DFT results

With AM05, we obtain for HfCoGe2Si2 in R3m (-2% biaxial strain in the (11-20) plane) an average DOS within approximately ±0.2 eV of the Fermi level of 0.264 states/eV per atom, a ΔE vs. the undeformed cell of 10.19 meV atom⁻¹ and a mean biaxial stress (tension positive) of -5.199 GPa. Calculations on trigonal MoTaS₂Se₂ in P3m1 (pressure: 6 GPa) with SCAN yield an average DOS within approximately ±0.2 eV of the Fermi level of 0.433 states/eV per atom. Calculations on orthorhombic CoTiGe₂ in Pmn2₁ with PBE yield an average DOS within approximately ±0.2 eV of the Fermi level of 0.649 states/eV per atom. Calculations on orthorhombic Ir₂Mn₅Mo in Amm2 (under biaxial strain of -0.8% in the (010) plane) with PBEsol yield an average DOS within approximately ±0.2 eV of the Fermi level of 1.115 states/eV per atom, a ΔE vs. the undeformed cell of 3.053 meV atom⁻¹ and a mean biaxial stress (tension positive) of -4.892 GPa. Calculations on tetragonal CuAl in P4/mmm ((110) in-plane biaxial strain of +2%, no out-of-plane cell relaxation) with PBE yield an average DOS within approximately ±0.2 eV of the Fermi level of 0.338 states/eV per atom, a ⟨vF⟩ of 9.951 10⁵ m/s, a ΔE vs. the undeformed cell of 8.622 meV atom⁻¹ and a mean biaxial stress (tension positive) of 4.822 GPa. Calculations on rhombohedral Ga₂SbCl in R3̄m with r²SCAN yield an average DOS within approximately ±0.2 eV of the Fermi level of 0.409 states/eV per atom and a ⟨vF⟩ of 6.033 10⁵ m/s. With r²SCAN, we obtain for rhombohedral copper iron diselenide (CuFeSe₂) in R3̄m (initial space group R3̄m) an average DOS within approximately ±0.2 eV of the Fermi level of 0.538 states/eV per atom, a ⟨vF⟩ of 4.377 10⁵ m/s, a spin polarization near EF of -17.12 % and a largest local spin magnetic moment μ_spin of 3.061 μ_B. Calculations on CrB-type ZrAl in Cmcm with PBE yield an average DOS within approximately ±0.2 eV of the Fermi level of 0.715 states/eV per atom and a ⟨vF⟩ of 3.930 10⁵ m/s.